| crystal | space group | method | result |
|---|---|---|---|
| Ca3Pt3Al8 | C2/m | r2SCAN meta-GGA | bulk modulus B0 94 GPa |
| Y3Cu2Ga7 | R-3m | r2SCAN meta-GGA | Ga 4p orbital occupancy per atom 2.3; Ga 4p-band center vs. EF (occupied states) -3.63 eV |
| Sc5O7 | C2/m | r2SCAN meta-GGA | Drude plasma energy ħΩ_p 2.47 eV; Fermi velocity vF (rms) 4.68 ×10⁵ m/s; product of resistivity and mean free path 38.4 ×10⁻¹⁶ Ω m²; min. plasma freq. 1.32 eV; maximum plasma frequency 3.67 eV; product of resistivity and electron mean free path along the most favourable axis 18.2 ×10⁻¹⁶ Ω m² |
| SrAu3Zn | I4mm | r2SCAN meta-GGA | Drude plasma energy ħΩ_p 5.43 eV; Fermi velocity vF (rms) 8.25 ×10⁵ m/s; product of resistivity and mean free path 14.5 ×10⁻¹⁶ Ω m²; min. plasma freq. 4.21 eV; maximum plasma frequency 5.95 eV; product of resistivity and electron mean free path along the most favourable axis 12.6 ×10⁻¹⁶ Ω m² |
| Ba4AgAu3 | Pmm2 | r2SCAN meta-GGA | closest Ag–Au contact distance 3.03 Å; closest Au–Au contact distance 3.14 Å; closest Ba–Au contact distance 3.41 Å |
| MnVO4 | C2/m | r2SCAN+U shifted to the HSE06 gap | absorption threshold for vertical transitions at α = 1 μm⁻¹ 3.06 eV; calculated absorption edge offset above Eg 0.22 eV; absorption threshold for vertical transitions at α = 10 μm⁻¹ 3.76 eV; α at 589 nm (direct transitions only) 0.00 per μm; ideal PCE at 0.5 μm absorber thickness (direct transitions only) 3.5 % |
| Na2Y(CO3)2(OH) | C2/c | r2SCAN+rVV10 | inverse volume compressibility 51.2 GPa |
| Ba4PtN | C2/m | r2SCAN+rVV10 | electric field gradient Vzz at N -1.44 ×10²¹ V/m²; asymmetry parameter η of the N EFG tensor 0.23; magnitude of the N quadrupole coupling constant 0.710 MHz; max. NQR freq. (N) 0.572 MHz |